DFT results

Compound, Case, Functional, Remark, Increase in resistance-area product over the clean boundary [fΩ m²], ASR (area-specific resistance) [fΩ m²], Average reflection probability R [%], Landauer conductance per unit area [×10¹⁵ S/m²]
Zn-doped Σ5 (001) twist grain boundary of fcc Ir, "sitting substitutionally on Ir positions, solute excess counted as 2.71 solute atoms per nm²", PBEsol + Landauer transport, the same calculation in r2SCAN missed its lab check on pure metals' clean boundaries; may not be converged, 0.182, 0.783, 61.5, 0.7852
N at the Σ17 (530)[001] symmetric tilt grain boundary in bcc W, "interstitial, 3.42 solute atoms per nm²", PBEsol + Landauer transport, the same calculation in r2SCAN missed its lab check on pure metals' clean boundaries; the solute changed the boundary's structure; the functionals differ widely on the added resistance; may not be converged, 0.010, 1.41, 56.5, 0.4006